First-principles data

| Crystal | Space group | Theory | Remark | E$_{f}$ [eV per atom] |
|---|---|---|---|---|
| Hf$_{3}$AuCu$_{2}$Zn$_{3}$ | P$\bar{6}$2m, #189 | DFT (PBEsol) | - | -0.30 |
| La$_{2}$Mo$_{2}$C$_{3}$ | C2/m, #12 | PET-MAD-S 1.6 (machine-learned potential) | - | -0.29 |
| V$_{6}$PdGa | Pm$\bar{3}$, #200 | RPA@PBEsol | doubtful: it includes the strain energy of another functional's geometry | -0.20 |
| SrAuCu$_{4}$ | P$\bar{6}$m2, #187 | HSE06 hybrid DFT | doubtful: it includes the strain energy of another functional's geometry | -0.17 |
| Ti3NbC2N2 | R3m | r2SCAN+D3(BJ)+SOC | doubtful: it includes the strain energy of another functional's geometry | -1.41 |
| Mn$_{2}$Ru$_{2}$PdPt$_{5}$Ni$_{6}$ | Fmm2, #42 | PET-OMat-S (machine-learned potential) | - | -0.09 |
| Hf$_{4}$TiNbN$_{6}$ | P3m1, #156 | PET-OMat-S (machine-learned potential) | - | -1.66 |
| Pt$_{2}$FeCo | Imm2, #44 | r2SCAN meta-GGA | - | -0.16 |
| AgVI4 | C2 | r2SCAN meta-GGA | doubtful: it includes the strain energy of another functional's geometry | -0.67 |
| AgCo4 | I4/m | r2SCAN meta-GGA | doubtful: it includes the strain energy of another functional's geometry | 0.27 |
| Cd$_{2}$Hg$_{2}$SeTe$_{3}$ | P3m1, #156 | DFT (PBEsol) | - | -0.28 |
| HgZn$_{2}$Te$_{3}$ | Cc, #9 | r2SCAN meta-GGA | - | -0.44 |
| V$_{4}$CrIr$_{5}$ | P4/mmm, #123 | MACE-MPA-0 (machine-learned potential) | - | -0.43 |
| In4N2PAs | Amm2 | DFT (PBEsol) | - | 0.04 |
| Ag2AlGaO4 | P2/m | SCAN | doubtful: it includes the strain energy of another functional's geometry | -1.85 |
| CaMg$_{2}$AsSb | P3m1, #156 | r2SCAN meta-GGA | - | -0.99 |